Simulation summary

We ran HSE06 on the PtRhScY(110) surface (P4mm) (11.7 Å film) (remark: doubtful) and found that its electronic DOS in a window of about ±0.2 eV centered on the Fermi energy is 0.414 states/eV per atom.